Calculated properties

compound & system & functional & mean r(Mo–Cl) [Å] & mean r(Mo–N) [Å] & intermolecular d$_{min}$(Cl···H) [Å] & intermolecular d$_{min}$(C···H) [Å] & shortest intermolecular H···H distance [Å] \\
\hline
solid Mo(iPr-guan)(C3H7N)Cl3 (C3H7N has SMILES CC(C)[N-2]) & molecular crystal, space group P-1, 2 formula units per primitive cell, hypothetical packing copied from the W analogue, an ordered model of a disordered crystal & rev-vdW-DF2 & 2.396 & 1.997 & 2.68 & 2.76 & 2.24 \\